Simulation summary

Q: What does r2SCAN molecular dynamics give for the recoil ejection of H2O from the surface of hydroxylated monoclinic HfO2(-111), with 2.3 terminal OH and 2.3 bridging OH per nm², then modified (added HCl: 0.8 per nm²) (kick along the outward normal to the group H2O as a whole, which has 1 O-Hf bond to the surface and whose O lies 0.59 Å below the highest atom, 1.31 nm² cell at 0 K, one trajectory after a recoil of 1.709 eV) (remark: may be off, as the trajectory didn't conserve energy well)?
A: The normal translational energy of H₂O at t = 13.3 fs is 1.23 eV, the normal translational energy of H₂O at t = 28.3 fs is 0.79 eV, the normal translational energy of H₂O at t = 47.8 fs is 0.52 eV, the normal translational energy of H₂O at t = 70.3 fs is 0.37 eV and the normal translational energy of H₂O at t = 97.3 fs is 0.30 eV.